Calculated properties

Formula  Symmetry  Case  Theory  Remark  Result
MnFeSiO4  Pnma  temperature: 300  Boltzmann equation in r2SCAN+U  without scattering by spins  κl,avg (300 K, phonon BTE, r2SCAN+U) 3.59 W/mK; smallest principal value of the r2SCAN+U lattice thermal conductivity tensor at 300 K 2.22 W/mK; lattice thermal conductivity anisotropy κ_max/κ_min at 300 K (r2SCAN+U) 2.01
Gd3CuO6  P-1  temperature: 300  Boltzmann equation in r2SCAN+U  without scattering by spins  κl,avg (300 K, phonon BTE, r2SCAN+U) 3.62 W/mK; smallest principal value of the r2SCAN+U lattice thermal conductivity tensor at 300 K 3.02 W/mK; lattice thermal conductivity anisotropy κ_max/κ_min at 300 K (r2SCAN+U) 1.33
NiAsO3  P-1  temperature: 300  Boltzmann equation in r2SCAN+U  without scattering by spins  κl,avg (300 K, phonon BTE, r2SCAN+U) 6.06 W/mK; r2SCAN+U BTE phonon thermal conductivity κph in the direction of poorest heat conduction at 300 K 3.88 W/mK; κ_lat anisotropy ratio (max/min) at 300 K from BTE calculations using r2SCAN with a Hubbard U correction 2.10
HfVO4  P2/c  temperature: 300, grain: 20  Boltzmann equation in r2SCAN+U  without scattering by spins  κl,avg (300 K, phonon BTE, r2SCAN+U) 8.28 W/mK; r2SCAN+U BTE phonon thermal conductivity κph in the direction of poorest heat conduction at 300 K 6.02 W/mK; κ_lat anisotropy ratio (max/min) at 300 K from BTE calculations using r2SCAN with a Hubbard U correction 1.61; average lattice thermal conductivity at 300 K for a grain size of 20 nm (r2SCAN+U) 3.6 W/mK
zircon-type scandium orthovanadate  I41/amd  temperature: 300  Boltzmann equation in r2SCAN+U  -  κl,avg (300 K, phonon BTE, r2SCAN+U) 3.76 W/mK; smallest principal value of the r2SCAN+U lattice thermal conductivity tensor at 300 K 3.55 W/mK; lattice thermal conductivity anisotropy κ_max/κ_min at 300 K (r2SCAN+U) 1.09; mean phonon Γ/ω (r2SCAN+U, 300 K) 4.1 %; relative contribution of phonon coherences to the lattice thermal conductivity at 300 K (BTE, r2SCAN+U) 20.21 %
Cu2CoSiO5  C2/c  temperature: 300  Boltzmann equation in r2SCAN+U  without scattering by spins  κl,avg (300 K, phonon BTE, r2SCAN+U) 1.84 W/mK; smallest principal value of the r2SCAN+U lattice thermal conductivity tensor at 300 K 1.30 W/mK; lattice thermal conductivity anisotropy κ_max/κ_min at 300 K (r2SCAN+U) 2.02
Li2NiO2F  C2/m  temperature: 300, grain: 50  Boltzmann equation in r2SCAN+U  without scattering by spins  κl,avg (300 K, phonon BTE, r2SCAN+U) 9.65 W/mK; r2SCAN+U BTE phonon thermal conductivity κph in the direction of poorest heat conduction at 300 K 3.97 W/mK; κ_lat anisotropy ratio (max/min) at 300 K from BTE calculations using r2SCAN with a Hubbard U correction 4.11; average lattice thermal conductivity at 300 K for a grain size of 50 nm (r2SCAN+U) 7.2 W/mK
MnSn2O6  Pbcn  temperature: 300  Boltzmann equation in r2SCAN+U  without scattering by spins  κl,avg (300 K, phonon BTE, r2SCAN+U) 16.99 W/mK; smallest principal value of the r2SCAN+U lattice thermal conductivity tensor at 300 K 15.29 W/mK; lattice thermal conductivity anisotropy κ_max/κ_min at 300 K (r2SCAN+U) 1.24
orthorhombic chromium(III) vanadate  Cmcm  temperature: 300  Boltzmann equation in r2SCAN+U  without scattering by spins  κl,avg (300 K, phonon BTE, r2SCAN+U) 28.32 W/mK; smallest principal value of the r2SCAN+U lattice thermal conductivity tensor at 300 K 26.5 W/mK; κ_lat anisotropy ratio (max/min) at 300 K from BTE calculations using r2SCAN with a Hubbard U correction 1.11
BiNiIO6  P312  temperature: 300  Boltzmann equation in r2SCAN+U  without scattering by spins  κl,avg (300 K, phonon BTE, r2SCAN+U) 5.03 W/mK; smallest principal value of the r2SCAN+U lattice thermal conductivity tensor at 300 K 4.83 W/mK; lattice thermal conductivity anisotropy κ_max/κ_min at 300 K (r2SCAN+U) 1.06
Ca2MgCl6  C2/m  temperature: 300  Boltzmann equation in r2SCAN+U+rVV10  -  κl,avg (300 K, phonon BTE, r2SCAN+U) 2.34 W/mK; r2SCAN+U BTE phonon thermal conductivity κph in the direction of poorest heat conduction at 300 K 0.65 W/mK; lattice thermal conductivity anisotropy ratio κ_max/κ_min at 300 K (dispersion-corrected r2SCAN+U) 5.2; frequency-normalised mean phonon broadening at 300 K in r2SCAN+U with van der Waals interactions 3.9 %; relative contribution of phonon coherences to the lattice thermal conductivity at 300 K (BTE, r2SCAN+U) 9.00 %
Fe2GeO5  Pnnm  temperature: 300  Boltzmann equation in r2SCAN+U  without scattering by spins  κl,avg (300 K, phonon BTE, r2SCAN+U) 5.83 W/mK; smallest principal value of the r2SCAN+U lattice thermal conductivity tensor at 300 K 4.17 W/mK; lattice thermal conductivity anisotropy κ_max/κ_min at 300 K (r2SCAN+U) 1.68
MgNiF6  R-3  temperature: 300, grain: 20  Boltzmann equation in r2SCAN+U+rVV10  -  κl,avg (300 K, phonon BTE, r2SCAN+U) 11.40 W/mK; r2SCAN+U BTE phonon thermal conductivity κph in the direction of poorest heat conduction at 300 K 10.13 W/mK; κ_lat anisotropy ratio (max/min) at 300 K from BTE calculations using r2SCAN with a Hubbard U correction 1.37; mean relative phonon linewidth at 300 K (BTE, r2SCAN+U) 1.76 %; relative contribution of phonon coherences to the lattice thermal conductivity at 300 K (BTE, r2SCAN+U) 3.13 %; average lattice thermal conductivity at 300 K for a grain size of 20 nm (r2SCAN+U+rVV10) 4.75 W/mK
Cr2O(PO4)  Pnma  temperature: 300, grain: 50  Boltzmann equation in r2SCAN+U  without scattering by spins  κl,avg (300 K, phonon BTE, r2SCAN+U) 8.41 W/mK; r2SCAN+U BTE phonon thermal conductivity κph in the direction of poorest heat conduction at 300 K 6.81 W/mK; κ_lat anisotropy ratio (max/min) at 300 K from BTE calculations using r2SCAN with a Hubbard U correction 1.38; average lattice thermal conductivity at 300 K for a grain size of 50 nm (r2SCAN+U) 4.6 W/mK
Ba3Y2Cu2PtO10  C2/m  temperature: 300, grain: 50  Boltzmann equation in r2SCAN+U  without scattering by spins  κl,avg (300 K, phonon BTE, r2SCAN+U) 3.59 W/mK; r2SCAN+U BTE phonon thermal conductivity κph in the direction of poorest heat conduction at 300 K 2.79 W/mK; κ_lat anisotropy ratio (max/min) at 300 K from BTE calculations using r2SCAN with a Hubbard U correction 1.46; average lattice thermal conductivity at 300 K for a grain size of 50 nm (r2SCAN+U) 2.3 W/mK
LaMoO3  Pnma  temperature: 300, grain: 50  Boltzmann equation in r2SCAN+U  without scattering by spins  κl,avg (300 K, phonon BTE, r2SCAN+U) 5.23 W/mK; r2SCAN+U BTE phonon thermal conductivity κph in the direction of poorest heat conduction at 300 K 5.02 W/mK; κ_lat anisotropy ratio (max/min) at 300 K from BTE calculations using r2SCAN with a Hubbard U correction 1.07; average lattice thermal conductivity at 300 K for a grain size of 50 nm (r2SCAN+U) 3.0 W/mK
CaMn6SiO12  I41/acd  temperature: 300  Boltzmann equation in r2SCAN+U  without scattering by spins  κl,avg (300 K, phonon BTE, r2SCAN+U) 3.20 W/mK; smallest principal value of the r2SCAN+U lattice thermal conductivity tensor at 300 K 3.11 W/mK; κ_lat anisotropy ratio (max/min) at 300 K from BTE calculations using r2SCAN with a Hubbard U correction 1.09